Calculated properties

Q: What does DFT (LDA) give for neutral antisite Sb on the Ga sublattice (site 2 of 4) in ordered GaAs0.125Sb0.875 (No. 3) (32-atom cell, chemical potentials of the pure elements) (remark: doubtful: it includes the strain energy of another functional's geometry)?
A: The formation energy is 1.73 eV.